Simulation summary

## La₄SbPTe₂ in No. 10
r2SCAN+rVV10 results
electrons per atom (filled shells, La 5d): 2.1
electrons per atom (filled shells, La 4f): 0.2
band centre from the Fermi level (filled shells, La 4f): -2.14 eV
electrons per atom (filled shells, Sb 5s): 1.4
band centre from the Fermi level (filled shells, Sb 5s): -9.24 eV
electrons per atom (filled shells, Sb 5p): 3.7

## Ca3RuC4 in C2/m
r2SCAN meta-GGA results
electrons per atom (filled shells, Ru 4d): 7.7
band centre from the Fermi level (filled shells, Ru 4d): -1.55 eV
electrons per atom (filled shells, C 2p): 3.4
band centre from the Fermi level (filled shells, C 2p): -4.69 eV

## Zr₄Fe₇Si₆ in No. 229
r2SCAN meta-GGA results
bulk modulus: 141 GPa

## MgSnMoO₆ in No. 102, Sn-119 Mossbauer data
r2SCAN meta-GGA results
isomer shift against CaSnO3 or SnO2 (Sn): 0.06 mm/s
quadrupole splitting (Sn): 0.25 mm/s
field gradient Vzz (Sn): -2.91 ×10²¹ V/m²
field gradient's asymmetry (Sn): 0.42

## Na₅AuO₄ in No. 12
r2SCAN shifted to the HSE06 gap results
refractive index at 589 nm (at 34° from a): 1.69
refractive index at 589 nm (along b): 1.96
refractive index at 589 nm (at 53° from c): 1.99

## Ti₄Rh₅Ga in No. 123
r2SCAN meta-GGA results
colour CIELAB (L*): 72
colour CIELAB (a*): -1
colour CIELAB (b*): -5
colour CIELAB (C*): 6

## Sc₃AuAl₃Si₂ in No. 189
r2SCAN meta-GGA results
permittivity at 633 nm (ε1): 9.2
permittivity at 633 nm (ε2): 19

## La₄CSeS₂ in No. 10
r2SCAN+rVV10 results
interband ε2 (3 eV): 3.1
interband ε2 (5 eV): 5.8